DFT results

Task: estimate the rev-vdW-DF2 result for the band of the antisymmetric N-H stretch of hydrogen-bonded NH2 bonded to Si (one mode per cell) at the reacting site after the step N-H* + SiMe3(NMe2) → N-SiMe3* + HNMe2 on β-Si3N4(10-10) surface terminated with 4.5 NH2 and 4.5 NH per nm² (cell area 1.3 nm²) (remark: such values missed their lab check in r2SCAN+rVV10; the product may have lower forms).
Answer: wave number (harmonic) 3439 cm-1

Task: estimate the r2SCAN result for an H atom (of a hydroxyl; nearest O at 0.989 and 1.62 Å; its O has Ga at 1.88 Å (which has 5 O), Zn at 1.90 Å (4 O)) at interstitial H (charge +1; as a hydroxyl; nearest metals Ga at 2.4 Å, Zn at 2.5 Å, Zn at 2.6 Å, Ga at 2.7 Å and Ga at 3.0 Å) in Ga-Zn-O in the amorphous phase (Ga:Zn at. ratio 2:1) (remark: such values missed their lab check, which had only other elements; a learned potential made the glass; includes a lasting rearrangement of the glass).
Answer: ²H quadrupole coupling constant C_Q 0.209 MHz and electric-field-gradient (EFG) asymmetry η 0.08